{"formula": "InCd2Au2CuY3", "sg": "Amm2", "xc": "r2SCAN meta-GGA", "electrons per atom (filled shells, Y 4d)": 2.2, "band centre from the Fermi level (filled shells, Y 4d) [eV]": -2.26, "electrons per atom (filled shells, Cu 3d)": 9.8, "band centre from the Fermi level (filled shells, Cu 3d) [eV]": -3.09, "electrons per atom (filled shells, Au 5d)": 9.6, "band centre from the Fermi level (filled shells, Au 5d) [eV]": -5.15}
{"formula": "YLa3P4", "sg": "P2/c", "xc": "r²SCAN+rVV10", "shear modulus [GPa]": 51.2, "Young's modulus [GPa]": 127, "Poisson ratio": 0.24, "density [g/cm³]": 4.94, "hydrostatic bulk modulus [GPa]": 80.6, "universal anisotropy index": 0.58}
{"formula": "Al3ZnCa4", "sg": "Pmm2", "xc": "r2SCAN meta-GGA", "elastic constant (C44) [GPa]": 38.9, "elastic constant (C55) [GPa]": 21.4, "elastic constant (C66) [GPa]": 38.5}
{"formula": "YRuCuSi2", "sg": "I-4m2", "xc": "r2SCAN meta-GGA", "formation energy [eV/atom]": -0.72}
{"formula": "CuMg7O8", "sg": "P4/mmm", "xc": "r2SCAN meta-GGA", "volume [Å³/atom]": 9.3}
{"formula": "ZnInCrS4", "sg": "Imma", "xc": "r²SCAN shifted to the HSE06 gap", "computed onset above band gap [eV]": 0.47, "onset of direct absorption at 10 per μm [eV]": 3.15, "direct absorption at 589 nm [per μm]": 0.00, "efficiency of an ideal solar cell 0.5 μm thick by direct absorption [%]": 5.8}
{"formula": "InRhRuHf", "sg": "F-43m", "xc": "HSE06 hybrid DFT", "computed band gap with spin-orbit coupling [eV]": 0.00}
{"formula": "TbNiAl4", "sg": "Cmcm", "xc": "r2SCAN meta-GGA", "states at the Fermi level [per eV per atom]": 0.33}
{"formula": "Zr2YSi2", "sg": "P4/mbm", "xc": "r2SCAN meta-GGA", "interband ε2 (0.5 eV)": 54, "interband ε2 (0.75 eV)": 38, "interband ε2 (1 eV)": 31, "interband ε2 (1.25 eV)": 20, "interband ε2 (1.5 eV)": 17, "interband ε2 (2 eV)": 19}
{"formula": "Pu2InBr6", "sg": "P-31m", "xc": "r²SCAN+U", "magnetic moment [μB/atom]": 1.22}
{"formula": "hafnium indium carbide", "sg": "R3m", "xc": "r2SCAN meta-GGA", "interband ε2 (0.5 eV)": 37, "interband ε2 (0.75 eV)": 29, "interband ε2 (1 eV)": 29, "interband ε2 (1.25 eV)": 20, "interband ε2 (1.5 eV)": 15, "interband ε2 (2 eV)": 14}
{"formula": "C22H16CoN14S2", "sg": "P-1", "xc": "r²SCAN+rVV10", "electron density of states mass [m_e]": 7.8, "effective density of conduction states at 300 K [per cm³]": 5.5e+20, "distance to the next conduction band of its spin [eV]": 0.70, "distance to the conduction bottom of the other spin [eV]": 0.73, "hole mass [m_e]": 30, "hole density of states mass [m_e]": 7.5}
{"formula": "Nb3SeI4Br3", "sg": "P3m1", "xc": "r²SCAN+rVV10", "electrons per atom (filled shells, Nb 4d)": 4.1, "band centre from the valence band top (filled shells, Nb 4d) [eV]": -2.27, "electrons per atom (filled shells, Se 4p)": 4.2, "band centre from the valence band top (filled shells, Se 4p) [eV]": -2.80, "electrons per atom (filled shells, I 5p)": 5.2, "band centre from the valence band top (filled shells, I 5p) [eV]": -2.54}
{"formula": "Al5Fe2Hf", "sg": "I4/mmm", "xc": "r2SCAN meta-GGA", "interband ε2 (0.5 eV)": 48, "interband ε2 (0.75 eV)": 43, "interband ε2 (1 eV)": 33, "interband ε2 (1.25 eV)": 33, "interband ε2 (1.5 eV)": 28, "interband ε2 (2 eV)": 24}
{"formula": "Bi3Sb2", "sg": "Cm", "xc": "r²SCAN+rVV10", "states at the Fermi level per eV per atom of its element (Bi 6s)": 0.005, "states at the Fermi level per eV per atom of its element (Bi 6p)": 0.019, "states at the Fermi level per eV per atom of its element (Sb 5s)": 0.003, "states at the Fermi level per eV per atom of its element (Sb 5p)": 0.036}
{"formula": "Ni2UBaAs2", "sg": "P-3m1", "xc": "r2SCAN meta-GGA", "site moments (Ba) [μB]": 0.03, "site moments (U) [μB]": 2.00, "site moments (Ni) [μB]": -0.23, "site moments (As) [μB]": -0.03}